Computed values

Ag6ZnGa [P-6m2] / SOGGA11 / N(E) within ~0.2 eV of E<sub>F</sub>: 0.342 states/eV per atom
PdAu [R-3m, rhombohedral], +1.5% (11-20) biaxial strain / r²SCAN / N(E) within ~0.2 eV of E<sub>F</sub>: 0.618 states/eV per atom / Fermi velocity averaged over the Fermi surface: 5.287 10⁵ m/s / E<sub>strained</sub> − E<sub>unstrained</sub>: 5.283 meV atom⁻¹ / average of the two in-plane principal stresses (tension taken as positive): 3.379 GPa
B2 IrAl [Pm-3m, cubic], +3% [110] uniaxial strain / MS1 (remark: doubtful) / N(E) within ~0.2 eV of E<sub>F</sub>: 0.378 states/eV per atom
Pd<sub>2</sub>In<sub>3</sub> [P-3m1, trigonal], -1% (10-10) biaxial strain / vdW-DF2 / N(E) within ~0.2 eV of E<sub>F</sub>: 0.313 states/eV per atom
SrNi<sub>2</sub>Pb<sub>2</sub> [I4/mmm, tetragonal] / GGA-PBEsol / N(E) within ~0.2 eV of E<sub>F</sub>: 0.650 states/eV per atom
B2 uranium arsenide / HSE / N(E) within ~0.2 eV of E<sub>F</sub>: 0.499 states/eV per atom / spin polarisation near the Fermi level: 84.94 % / maximum site-projected spin moment: 2.539 μB [experiment: UAs (phase not stated): ordered moment = 2.2 μB (for U, 4 K, neutron diffraction)]
BaMg<sub>2</sub>LaNi [P4/mmm, tetragonal] / LDA / N(E) within ~0.2 eV of E<sub>F</sub>: 0.658 states/eV per atom
Fe<sub>6</sub>GaCd [P4/mmm, tetragonal], at the lattice parameters of Fe<sub>6</sub>GaIn / optB86b-vdW / N(E) within ~0.2 eV of E<sub>F</sub>: 0.681 states/eV per atom / spin polarisation near the Fermi level: -57.53 % / maximum site-projected spin moment: 2.541 μB
Pd5Mn2Sb [I4/mmm] / r²SCAN / N(E) within ~0.2 eV of E<sub>F</sub>: 0.363 states/eV per atom / maximum site-projected spin moment: 4.179 μB
Au<sub>3</sub>Ni<sub>4</sub>In<sub>2</sub> [C2/m, monoclinic], -1% (001) biaxial strain / vdW-DF3-opt1 / N(E) within ~0.2 eV of E<sub>F</sub>: 0.473 states/eV per atom
CdHg<sub>2</sub>Te<sub>3</sub> [P-3m1, trigonal] / r²SCAN (remark: doubtful) / N(E) within ~0.2 eV of E<sub>F</sub>: 0.503 states/eV per atom
LaCdGa [P63/mmc] / HSE / N(E) within ~0.2 eV of E<sub>F</sub>: 0.411 states/eV per atom
CaIrGaSn [Cmc21], at 1.5 GPa / r²SCAN / N(E) within ~0.2 eV of E<sub>F</sub>: 0.448 states/eV per atom
niobium disulphide [R-3m, rhombohedral] / rev-vdW-DF2 / N(E) within ~0.2 eV of E<sub>F</sub>: 0.637 states/eV per atom / Fermi velocity averaged over the Fermi surface: 4.170 10⁵ m/s
Rh<sub>3</sub>ReAs<sub>4</sub> [Pm, monoclinic], +1% (001) biaxial strain / MS-B86bl / N(E) within ~0.2 eV of E<sub>F</sub>: 0.549 states/eV per atom
Hf<sub>2</sub>NbS<sub>3</sub>Te<sub>3</sub> [P3m1, trigonal], -3% (0001) biaxial strain / r2SCAN+D3(BJ) / N(E) within ~0.2 eV of E<sub>F</sub>: 0.470 states/eV per atom / average of the two in-plane principal stresses (tension taken as positive): -4.052 GPa
hexagonal C40 titanium disilicide, -1% (10-10) biaxial strain / HISS / N(E) within ~0.2 eV of E<sub>F</sub>: 0.282 states/eV per atom / E<sub>strained</sub> − E<sub>unstrained</sub>: 3.905 meV atom⁻¹ / average of the two in-plane principal stresses (tension taken as positive): -4.750 GPa
RhCoNi<sub>2</sub>Al<sub>4</sub> [Amm2, orthorhombic] / OFR2 / N(E) within ~0.2 eV of E<sub>F</sub>: 0.449 states/eV per atom / spin polarisation near the Fermi level: 0.88 % / maximum site-projected spin moment: 0.642 μB
1T-hafnium ditelluride [P-3m1, trigonal], -3.6% (0001) biaxial strain / r2SCAN+D3(BJ) / N(E) within ~0.2 eV of E<sub>F</sub>: 0.259 states/eV per atom / Fermi velocity averaged over the Fermi surface: 5.313 10⁵ m/s / E<sub>strained</sub> − E<sub>unstrained</sub>: 25.47 meV atom⁻¹ / average of the two in-plane principal stresses (tension taken as positive): -3.685 GPa
NbPtCu<sub>4</sub> [F-43m, cubic], +1.2% (001) biaxial strain / r²SCAN / N(E) within ~0.2 eV of E<sub>F</sub>: 0.569 states/eV per atom / E<sub>strained</sub> − E<sub>unstrained</sub>: 3.637 meV atom⁻¹ / average of the two in-plane principal stresses (tension taken as positive): 3.925 GPa
SrHg<sub>2</sub>Ga<sub>2</sub> [P4/nmm, tetragonal], +2% (110) biaxial strain, out-of-plane dimension fixed / r²SCAN (remark: doubtful) / N(E) within ~0.2 eV of E<sub>F</sub>: 0.335 states/eV per atom
MoMnRuZn [F-43m, cubic] / r²SCAN / N(E) within ~0.2 eV of E<sub>F</sub>: 0.854 states/eV per atom / Fermi velocity averaged over the Fermi surface: 2.905 10⁵ m/s / spin polarisation near the Fermi level: 24.09 % / maximum site-projected spin moment: 3.644 μB
V2Re7 [P-3m1], -0.8% biaxial strain in the (0001) plane / LDA (VWN) / N(E) within ~0.2 eV of E<sub>F</sub>: 0.827 states/eV per atom
Mg3Pd4Pb2 [P-3m1] / GGA-PBEsol / N(E) within ~0.2 eV of E<sub>F</sub>: 0.303 states/eV per atom